Simulation summary

HSE06 gives Na2CdGeSe3Te (Cm) (on the lattice of Ag2CdGeSe3Te) a calculated band gap of 1.76 eV.

PBEsol gives Hf6CoSe2 (P-62m) (+0.8% uniaxial strain along [1-100]) a calculated band gap of 0.00 eV.

PBEsol predicts that wurtzite-derived zinc silicon nitride has a calculated band gap of 3.40 eV.

optB88-vdW gives Rh8Ge (I4/mmm) (+3% biaxial strain in the (110) plane) a calculated band gap of 0.00 eV.

r2SCAN predicts that Lu3TiO (P4/mmm) (on the lattice of Gd3TiO) has a calculated band gap of 0.00 eV.

HSE06 gives La2Ni4Sb2CN (C2/m) (+1.5% uniaxial strain along [010], other dimensions held) a calculated band gap of 0.00 eV.

HSE06 predicts that Y2S2Te (Immm) has a calculated band gap of 2.62 eV.

HSE06 predicts that NbVRh6 (P-6m2) (on the lattice of NbVNi6) has a calculated band gap of 0.00 eV.

HSE06 predicts that VWO5 (C2/c) has a calculated band gap of 0.00 eV.

WC gives Rb2Sc2As2S (I4/mmm) a calculated band gap of 0.00 eV.

PBEsol gives Au7Zn2 (P-31m) (on the lattice of Au7Ni2) a calculated band gap of 0.00 eV.

rev-vdW-DF2 predicts that Fe2Cu3Ge (P63/mmc) has a calculated band gap of 0.00 eV.

HSE06 gives Cd2HgZnS4 (Pm) (Pm order with 62% unlike pairs) a calculated band gap of 1.62 eV.

revTPSS predicts that Ta4Mo3 (I4/mmm) (+1% uniaxial strain along [100]) has a calculated band gap of 0.00 eV.

PBEsol predicts that Ca4SnTe5 (I4/mmm) (at 4.5 GPa) has a calculated band gap of 0.32 eV.

LDA gives Zr2PdCu3Al2 (P3m1) a calculated band gap of 0.00 eV.

HSEsol gives Zr3AlN (Cmcm) (-0.8% biaxial strain in the (010) plane) a calculated band gap of 0.00 eV.

vdW-DF-cx gives Zr4TaN4 (I4/m) (+3% biaxial strain in the (001) plane, other dimensions held) a calculated band gap of 0.00 eV.

r2SCAN predicts that Fe3Sn2 (R-3m) (+1% uniaxial strain along [0001]) has a calculated band gap of 0.00 eV.

LDA gives AuAg5Sn6 (P-3m1) a calculated band gap of 0.00 eV.

N12-SX gives FrKNaSb (P-3m1) a calculated band gap of 0.66 eV.

HSE06 predicts that In2Ga2NSb3 (P3m1) has a calculated band gap of 0.00 eV.

vdW-DF-C09 gives HfZrVS6 (R3) a calculated band gap of 0.00 eV.

HSE06+D3(BJ) gives C13H10N4S5 (C2) a calculated band gap of 1.31 eV.

PBEsol+SOC predicts that MnN2Se2 (C2/m) (spins parallel) has a calculated band gap of 0.00 eV.

DD-RSH-CAM gives GeCl3 (R-3) a calculated band gap of 7.07 eV.

LDA gives Zr2VCo2Cu (C2/m) a calculated band gap of 0.00 eV.

PBEsol gives Ti3Se5 (C2/c) (+1.2% uniaxial strain along [010]) a calculated band gap of 0.00 eV.

r2SCAN gives SrCo3V4O12 (Im-3) (on the lattice of CaCo3V4O12) a calculated band gap of 0.00 eV.

LDA predicts that Ge2SiC (R-3m) (at 1 GPa) has a calculated band gap of 0.00 eV.

HISS predicts that LaCe2Sn3Bi6 (C2/m) (+1% uniaxial strain along [010]) has a calculated band gap of 0.00 eV.

BEEF-vdW gives GeBr2 (P-3m1) a calculated band gap of 2.35 eV.